Simulation summary

According to SG4, ordered Hg$_{0.5}$Zn$_{0.5}$Se (010) (space group Cm, no. 8) (6.2 Å thin film) has a calculated E$_{g}$ (direct) of 1.218 eV.
At the HLE16 level, N$_{2}$Te$_{3}$Y$_{4}$ (010) (space group C2/m, no. 12) (6.1 Å thin film) shows a calculated E$_{g}$ (direct) of 0.787 eV.
At the GGA-PBEsol level, Mg$_{3}$SSe$_{2}$ (010) (space group Cc, no. 9) (12.4 Å thin film) shows a calculated E$_{g}$ (direct) of 2.827 eV.
At the HSE12 level, GeSnSr$_{2}$Zn$_{2}$ (11-20) (space group P-6m2, no. 187) (4.5 Å thin film) shows a calculated E$_{g}$ (direct) of 0.877 eV.